DFT results

1. monoclinic HfO2 (P21/c), C on O's site next to Ca on Hf's site, charge 0, spin 1, on the O site with 3 Hf at a mean 2.08 Å, about C1 symmetry, nucleus: O with 3 Hf at 2.02 to 2.10 Å, 2.67 Å from the atom with the most spin: r2SCAN on HSE06 geometries Voronoi atomic spin population ρ 0.054 electrons